Simulation summary

Within PBEsol on HSE06 geometries, a Se dopant on an O site in monoclinic HfO2 (charge -1, spin 1/2, on the O site with 3 Hf at a mean 2.08 Å, about C1 symmetry) is found to have a combined contribution of all hafnium atoms to the net spin magnetisation of 0.65 electrons, a combined contribution of all oxygen atoms to the net spin magnetisation of 0.34 electrons and a combined contribution of all selenium atoms to the net spin magnetisation of 0.01 electrons.